The recoil ejection of Mo from the surface of initially clean Mo(110) with 3.6 N atoms added per nm² (single MD trajectory, 11.49 eV outward normal recoil of Mo (10 Mo-Mo, 1 Mo-N surface bonds, depth 1.08 Å below the top atom), cell area 0.84 nm², 0 K) was studied in r²SCAN molecular dynamics, where its rise of the Mo (at 10.65 fs) equals 0.50 Å, its rise of the Mo (at 22.99 fs) equals 1.04 Å, its rise of the Mo (at 36.33 fs) equals 1.57 Å, its rise of the Mo (at 48.32 fs) equals 2.02 Å, its rise of the Mo (at 64.24 fs) equals 2.55 Å and its rise of the Mo (at 81.08 fs) equals 3.04 Å.